DFT results

CdCl2, sheet, two layers, turned 180°, Cl over Cd by MS2 => ionization potential (IP) 8.3 eV
Cs₂AgAuO₂ in No. 12, (1+1) SL by DFT-PBE => volume 33 Å^3/atom
WSTe, 2D sheet, bilayer, 180° twist, S above a hollow site by DFT (LDA) => bilayer binding energy 0.165 J/m2
Bi₂Se₂Te, 2D sheet, two monolayers in the same orientation, selenium above bismuth by HSE06@PBE => calculated band gap E_g 1.3 eV
In2Al2SbAs2P in Pmm2, 1 + 1 superlattice by SevenNet-0 (machine-learned potential) => isotropic shear modulus μ (Hill approximation) 21.72 GPa, E_Hill 57.57 GPa
In₃Ga₃P₂As₂Sb₂ in No. 25, (1+1) SL by r2SCAN+D3(BJ) (remark: doubtful: it includes the strain energy of another functional's geometry) => ΔH_f -0.3 eV atom⁻¹
WSSe, sheet, two layers, parallel, Se over S by PBE+D3(BJ) => calculated band gap E_g 1.1 eV
InAlSbAs in No. 6, (1+1) SL by DFT-PBE => volume 30 Å^3/atom
MoWO6 in Fm-3m, 1 + 1 superlattice by HSE06@PBE => calculated band gap E_g 1.8 eV
MnBi2Te4, sheet, two layers, parallel, Te over Bi by PBE+D3(BJ) => E_vac − E_CBM 4.1 eV
MoWSi₂C₄ in No. 156, (1+1) SL by PW91 => volume 12 Å^3/atom
HfSTe, 2D sheet, two monolayers in the same orientation, tellurium above sulfur by LDA (VWN) => density of electronic states g(E) within roughly 0.2 eV on either side of the Fermi level 0.241 states/eV per atom
MgZnSn₂Se₄ in No. 6, (2+2) SL by SevenNet-l3i5 (machine-learned potential) => volume 29 Å^3/atom
HgGeSe2, sheet, two layers, turned 180°, Se over a hollow by rev-vdW-DF2 => density of electronic states g(E) within roughly 0.2 eV on either side of the Fermi level 0.192 states/eV per atom, bilayer binding energy 0.367 J/m2
RhNiCu in No. 156 by DFT-PBE => density of electronic states g(E) within roughly 0.4 eV on either side of the Fermi level 1.175 states/eV per atom, spin polarization near E_F -29.31 %, maximum local spin moment 0.672 Bohr magnetons
TaW₃ in No. 166 by revTPSS (remark: doubtful: it includes the strain energy of another functional's geometry) => ΔH_f -0.1 eV atom⁻¹